Formula, Case, Method, Remark, Result
atomic hydrogen adsorbed on the Ir(211) surface at a cyclopentadienyl precoverage of 2.2 nm⁻², 1.82 nm² of surface per periodic cell, rev-vdW-DF2, this method missed its lab check on clean surfaces, energy of formation from H₂(g) -0.58 eV
interstitial H near the interface of SiO2 on relaxed Si0.25Ge0.75(001), "1.2 Å into the amorphous SiO2 from interface 2, bonded to 1 Ge at charge +1, bonded to 1 Si at charge -1, Fermi level at the VBM of Si0.25Ge0.75, against H2 molecules", hybrid DFT (HSE06), one site in one model; not checked against measurements, formation energy (q = +1) 1.06 eV
SiHI₂ adsorbed on Si-terminated MnP-structured RhSi(011) (b < a < c) precovered with 8.8 Cl nm⁻², 1.58 nm² of surface per periodic cell, rev-vdW-DF2, this method missed its lab check on clean surfaces, "formation energy taking HI(g), SiH₄(g) and H₂(g) as reference states -2.62 eV"
Al on Ga's site near the interface of amorphous Al2O3 on amorphous InGaZnO4, "0.3 Å into the amorphous InGaZnO4 from interface 2, at a site bonded to 5 O, Fermi level at the VBM of amorphous InGaZnO4, against fcc Al and α-Ga", HISS, one site in one model; not converged with the cell's size; a hybrid's energy for a metal is a doubtful reference; not checked against measurements, formation energy (q = +2) -7.05 eV
Ga_As near the interface of Al₂O₃ on GaAs(001) with As termination, "3.4 Å into the GaAs from interface 2, the lower As-terminated (001) face of GaAs against Al2O3, at a site bonded to 4 Ga, Fermi level at the VBM of GaAs, against α-Ga and grey As", hybrid DFT (HSE06), one site in one model; not converged with the cell's size; a hybrid's energy for a metal is a doubtful reference; not checked against measurements, formation energy (q = 0) 2.03 eV
Mo(CH3C(CH2)(CH3)N)((CH3)3CN)(N(CH3)2)2 adsorbed on Mo/Si-terminated tetragonal MoSi2(110), -, optB88-vdW//rev-vdW-DF2, the same calculation in rev-vdW-DF2 missed its lab check, formation energy w.r.t. Mo(s) + CH₄(g) + NH₃(g) + H₂(g) 7.14 eV
CoCl on Co/Si-terminated CoSi(100) with 5.1 preadsorbed I atoms/nm², 1.17 nm² of surface per periodic cell, RPBE//rev-vdW-DF2, the same calculation in rev-vdW-DF2 missed its lab check on clean surfaces; the search may have missed a lower arrangement of the layer, "ΔE_f (vs. Co(s), HCl(g), H₂(g)) 0.37 eV; coverage-induced change in adsorption energy from the clean surface (positive if weaker) 0.95 eV"
CCCHCHCHCC adsorbed on the Rh(100) surface, -, RPBE//rev-vdW-DF2, the same calculation in rev-vdW-DF2 missed its lab check, formation energy ΔE_f with respect to gaseous CH₄ and H₂ 9.28 eV